Calculated properties

trirutile-type lithium hexafluorotitanate; DFT-r2SCAN; r2SCAN-BTE phonon thermal conductivity at room temperature, maximised over all directions 3.07 W m⁻¹ K⁻¹
cubic IrNiSi (210) in F-43m, spin polarisation off; DFT-r2SCAN; work function 5.09 eV
monoclinic Ag7Te3Se in Cm; r2SCAN+rVV10; volume per atom 24.1 Å³ per atom
Zr4PbC3 in R-3m; DFT-r2SCAN; net spin moment 0.00 μB per atom
rhombohedral Co8NbHf2Sc (10-11) in R3m, spin polarisation off; DFT-PBEsol; surface energy 2.65 J/m²
tetragonal CoFe3 in P4/mmm, double counting: fixed, kelvin: 600; r2SCAN+DMFT at 600 K with a fixed double counting; DMFT power factor in the paramagnetic state at 600 K 0.0 μW/(cm K²)
ScHfMo4 in F-43m, spin-orbit: if heavy; the Boltzmann equation for a metal (r2SCAN, scaled by Ziman's formula, with PBEsol's spin-orbit correction); ρ_ph(77 K) from Ziman's formula (r2SCAN, with any SOC correction) 2.70 micro-ohm cm
orthorhombic ordered Cd0.25Zn0.75S in Pmn2_1, temperature: 600, bands: hse06, carriers: holes, doping: 19; strained cells' levels (r2SCAN, without spin-orbit coupling); hole deformation potential 1.8 eV